{"formula": "Mg4 O8 Si1 Sn1", "sg": "F-43m", "xc": "LDA", "remark": "doubtful: it includes the strain energy of another functional's geometry", "E_form [eV per atom]": -2.8}
{"formula": "BeMgZn2Te4", "sg": "P-42m", "xc": "r²SCAN", "remark": "without LO-TO splitting", "top zone-centre optical mode [cm⁻¹]": 401}
{"formula": "ordered In0.8Ga0.2Sb", "sg": "I-4", "xc": "BEEF-vdW", "atomic volume [Å3/atom]": 36}
{"formula": "In2GaNSb2", "sg": "P3m1", "case": "+3% biaxial strain in the (11-20) plane", "xc": "PBEsol", "density of states within about 0.2 eV of the Fermi energy [states/eV per atom]": 0.268, "Drude plasma energy ħω_p averaged over directions [eV]": 2.419, "directionally averaged resistivity–mean free path product [10⁻¹⁶ Ω m²]": 44.53, "E(ε) − E(0) [meV per atom]": 12.58, "mean biaxial stress (tension positive) [GPa]": 2.370}
{"formula": "B3 Nb2", "sg": "Imm2", "xc": "r²SCAN", "ρ_calc [g cm⁻³]": 6.750, "mean nearest-neighbour (NN) spacing [Å]": 2.015, "lattice parameter a [Å]": 3.080, "length of lattice vector b [Å]": 3.223, "unit-cell edge length c [Å]": 10.81, "mean first-shell distance at the Nb site [Å]": 2.407}
{"formula": "Zr5TiO6", "sg": "P-6", "xc": "LDA", "remark": "doubtful: it includes the strain energy of another functional's geometry", "E_form [eV per atom]": -3.1}
{"formula": "ordered Si0.625Ge0.375", "sg": "P-43m", "xc": "r²SCAN", "ρ_calc [g cm⁻³]": 3.539, "mean nearest-neighbour (NN) spacing [Å]": 2.378, "lattice parameter a [Å]": 5.519, "average nearest-neighbor distance around Ge (CN = 4) [Å]": 2.398, "average nearest-neighbor distance around Si (CN = 4) [Å]": 2.385}
{"formula": "Sc4InAl3N8", "sg": "R3m", "xc": "PET-MAD-S 1.6 (machine-learned potential)", "elastic stiffness coefficient c44 [GPa]": 151.7, "Poisson's ratio (Hill)": 0.214, "polycrystalline longitudinal elastic wave velocity v_l [km s⁻¹]": 9.371, "transverse acoustic velocity v_T in polycrystalline form [km s⁻¹]": 5.655, "θ_D from the mean sound velocity [K]": 855.9}
{"formula": "Ag1 Ge1 Hg1 Na1 S1 Se3", "sg": "P1", "case": "-1% (010) biaxial strain", "xc": "HSE06", "calculated band gap [eV]": 1.2}
{"formula": "Cu2 Ge3 O8", "sg": "C2/m", "xc": "r²SCAN", "remark": "not the ground state", "calculated band gap [eV]": 0.8}
{"formula": "Ge1 O8 Si1 Zn4", "sg": "F-43m", "xc": "PBEsol", "E_form [eV per atom]": -1.8}
{"formula": "Ag1 Te2 Y1", "sg": "P-3m1", "xc": "PBEsol", "lowest zone-centre optic mode frequency (negative when imaginary) [cm⁻¹]": 60.70}
{"formula": "Cu1 F6 Mg1 Na1", "sg": "P312", "xc": "PBEsol", "shear modulus (VRH average) [GPa]": 21.70, "VRH-averaged elastic modulus E [GPa]": 55.46, "elastic stiffness coefficient c11 [GPa]": 101.4, "elastic stiffness coefficient c12 [GPa]": 42.85, "elastic stiffness coefficient c13 [GPa]": 23.39, "elastic stiffness coefficient c33 [GPa]": 40.88}
{"formula": "Br2 Li1 O4 Sb3", "sg": "Amm2", "xc": "PBEsol", "m_e* [m_0]": 0.55}
{"formula": "ordered Zr0.5Ti0.5Te2", "sg": "P2/m", "case": "[010], [100] shear strain component = +5.4%", "xc": "HSE06+D3(BJ)", "density of states within about 0.2 eV of the Fermi energy [states/eV per atom]": 0.242, "E(ε) − E(0) [meV per atom]": 7.737, "shearing stress [GPa]": 1.678}
{"formula": "Mg1 Sn1 Zn1", "sg": "F-43m", "xc": "PBEsol", "density of states within about 0.2 eV of the Fermi energy [states/eV per atom]": 0.235, "mean Fermi speed [10⁵ m/s]": 9.035, "shear modulus (VRH average) [GPa]": 25.12, "VRH-averaged elastic modulus E [GPa]": 65.42, "elastic stiffness coefficient c11 [GPa]": 83.81, "elastic stiffness coefficient c12 [GPa]": 40.73}